According to DFT-PBE, Sm3Tl4 in R-3, #148 (remark: 4f moments left out) has a net magnetic moment μ of 0.00 μB/atom.

At the DFT (r2SCAN) level, Ba2La2Cu2ZnSiO10 in Aea2, #41 shows a net magnetic moment μ of 0.00 μB/atom.

At the DFT (r2SCAN) level, NaMoF4 in I41md, #109 shows a net magnetic moment μ of 0.00 μB/atom.

At the DFT (r2SCAN) level, KVO3 in C2/m, #12 shows a net magnetic moment μ of 0.00 μB/atom.